We ran r²SCAN+rVV10 on a Zr atom (in a molecule with no bond to the surface; bonded to 3 N and 5 C) of intact adsorbed ZrCp(NMe2)3 on amorphous SiO2 with 4.1 Si-CH3 groups/nm² (adsorbed at a surface density of 0.69 × 10¹⁴ per cm²) (remark: one small patch, and a learned potential made the glass) and found that its length of the shortest zirconium–nitrogen bond is 2.06 Å, its length of the longest zirconium–nitrogen bond is 2.07 Å, its length of the shortest zirconium–carbon bond is 2.58 Å, its length of the longest zirconium–carbon bond is 2.61 Å and its vertical offset Δz from the highest non-H atom of the pre-adsorption surface is 2.1 Å.